Calculated properties

With PET-OMat-S (machine-learned potential), we obtain for the neutral aluminum vacancy (next to 8 Al, 2 Nb and 2 Ta) in Al9 Mo1 Nb1 Ta1 (Cm, #8) (36-atom supercell, referenced to the pure elements) a formation enthalpy of 1.71 eV.

Calculations on Mg2Hg4Se3Te3 (P1) with OFR2 yield a calculated electronic gap between occupied and empty levels of 0.029 eV.

With r2SCAN-L, we obtain for Hf1 Ir1 Nb2 O8 (Cmmm, #65) a calculated band-gap energy of 0.00 eV.

Calculations on a (101̄0)-oriented S3 Sr2 Y1 surface (P3̄m1, #164) (t_film = 10.5 Å) with HISS yield an electron work function of 3.32 eV.

Calculations on the (100) surface of Hf4ZrC2N3 (C2/m) (4.7 Å film) with HSE06 yield a near-Fermi-level density of states (DOS, window half-width ≈ 0.2 eV) of 0.468 states/eV per atom.

With HISS, we obtain for a 2D sheet of Cd1 Pb3 S1 Se3 (remark: doubtful) a VBM depth below vacuum of 5.13 eV.

Calculations on a zinc-on-niobium substitution in ferroelectric LiNbO₃ (R3c, #161) (1 out of 8) with MACE-MPA-0 (machine-learned potential) yield a substitutional energy of 10.06 eV.

With r2SCAN, we obtain for Ag1 Au1 Ba2 Sb2 (P6̄m2, #187) a near-Fermi-level density of states (DOS, window half-width ≈ 0.4 eV) of 0.076 states/eV per atom.

With optB88-vdW, we obtain for a (010)-oriented C1 Nb1 V2 surface (Cmcm, #63) (t_film = 13.2 Å) (remark: doubtful: it includes the strain energy of another functional's geometry) a surface energy γ of 2.97 J m⁻².

With r2SCAN, we obtain for a (100)-oriented Al4 Mo1 surface (I4/m, #87) (t_film = 9.8 Å) an electron work function of 4.65 eV.

With PBEsol, we obtain for a (112̄0)-oriented Co6 Ni1 Pd1 surface (P3m1, #156) (t_film = 3.8 Å) a surface energy γ of 2.66 J m⁻².

With PBEsol, we obtain for Nb10 Sn7 (P3̄1m, #162) a near-Fermi-level density of states (DOS, window half-width ≈ 0.4 eV) of 0.653 states/eV per atom.